Calculated properties

bare amorphous Al2O3, Cl atom (bonded to B, and to Al of the surface; one of 2 alike) of intact adsorbed BCl3, coverage 0.90 per nm²; r²SCAN+rVV10 (remark: one small patch, and a learned potential made the glass; at best metastable, as a reacted form is lower; a bond of the surface opens); bond length Cl-B 1.97 Å; bond length Cl-Al (to the surface) 2.42 Å; height above the adsorbate-free surface's top heavy atom 1.6 Å